SrCa3Al2Ge2O12 (space group R3m, No. 160) by r2SCAN+rVV10 -> V/N 10.4 Å³/atom
BaGe2P2 (space group P42mc, No. 105) by r2SCAN+rVV10 -> ΔH_f -0.64 eV/atom
MoBO3 (space group P6322, No. 182) by r2SCAN+U -> incompressibility 192 GPa
dialuminium titanium pentaoxide (Al2TiO5) (space group P-1, No. 2) by r²SCAN (remark: without LO-TO splitting) -> ω_max(Γ) 878 cm-1
KPt2S3 (space group R-3m, No. 166) by r2SCAN+rVV10 -> shear modulus 19 GPa, Young's modulus 50 GPa
AlTiSbO6 (space group P42nm, No. 102), (110) face by r²SCAN -> specific surface energy 1.11 J/m^2
yttrium monoantimonide (YSb) (space group Cmcm, No. 63) by GGA-PBEsol -> ΔH_f -1.06 eV/atom; vs experiment: YSb (NaCl type, Fm-3m): formation enthalpy -50 kcal/mol
silver gallium disulfide (AgGaS2) (space group Pmc21, No. 26) by r²SCAN -> incompressibility 67 GPa; vs experiment: AgGaS2 (I-42d): bulk modulus 66.8 GPa
NaNb3O6F3 (space group C2, No. 5) by r²SCAN -> V/N 14.0 Å³/atom
wurtzite beryllium selenide by r2SCAN+rVV10 with the gap of HSE06, with independent particles -> max. principal optical refractive index extrapolated to zero photon energy 2.38, E_0 (Wemple-DiDomenico model) 7.6 eV
Ba3BiN (space group R-3m, No. 166), temperature: 300 by Boltzmann equation in PBEsol -> mean relative phonon linewidth at 300 K (BTE, PBEsol) 13.13 %
NaCl-type cadmium monosulfide by r²SCAN -> ΔH_f -0.73 eV/atom; vs experiment: CdS (α, wurtzite, P63mc): formation enthalpy -0.748 eV/atom (298 K)
Rb4LiSn8TeI3Cl16 (space group P1, No. 1) by HSEsol -> net magnetic moment μ 0.00 μB per atom
ErHgSn (space group P63/mmc, No. 194) by r²SCAN -> room-temperature resistivity 63.3 μΩ-cm
Hf2Si3 (space group I-4m2, No. 119), (001) face by r2SCAN+rVV10 -> specific surface energy 2.06 J/m^2
pyrite-type rhodium ditelluride by r²SCAN -> electrical resistivity due to phonon scattering at 300 K in the direction of highest conductivity, calculated with r²SCAN 46.14 μΩ-cm, r2SCAN electrical resistivity anisotropy ratio (max/min) 1.00, Ziman resistivity ρ_e-ph at T = 77 K (r²SCAN) 8.69 μΩ-cm, temperature coefficient of the phonon-limited resistivity at 300 K in r2SCAN 0.350 % per K, Drude relaxation time at 300 K (r2SCAN) 6.6 fs, Drude plasma frequency calculated with r2SCAN 4.02 eV